First-principles data

Compound; Symmetry; System; Functional; Remark; Formation energy [eV]
tetragonal Ni6SrP2; P4/mmm, #123; neutral native Ni interstitial, 36-site supercell, all Δμ = 0 relative to the elemental phases; GGA-PBEsol; -; 1.5
tetragonal In2ZnSc; P4/mmm, #123; neutral In vacancy, 32-site supercell, all Δμ = 0 relative to the elemental phases; GAM; doubtful: it includes the strain energy of another functional's geometry; 2.3
trigonal NbTi4ZrN6; P3m1, #156; neutral N vacancy (site 4 of 6), 48-site supercell, all Δμ = 0 relative to the elemental phases; r2SCAN+D3(BJ); doubtful: the cells may differ in a second way, such as a distortion that only some of them made, so their differences needn't come from the stated change; 3.1
rhombohedral Sn2CuSeS3; R-3m, #166; neutral Sn on the S site, 28-site supercell, all Δμ = 0 relative to the elemental phases; GGA-PBEsol; -; 1.3